Q: What does r²SCAN give for the (100) surface of VCo3Ni4 [I4/mmm] (5.2 Å film) (remark: doubtful)?
A: The mean distance to the closest neighbouring atom is 2.424 Å, the vertical distance between the film's topmost and bottommost nuclei is 3.599 Å and the shortest nearest-neighbor distance is 2.394 Å.

Q: What does r²SCAN give for a PtTi(110) slab [No. 123] (5.9 Å thick)?
A: The mean distance to the closest neighbouring atom is 2.742 Å, the vertical distance between the film's topmost and bottommost nuclei is 4.166 Å and the shortest nearest-neighbor distance is 2.715 Å.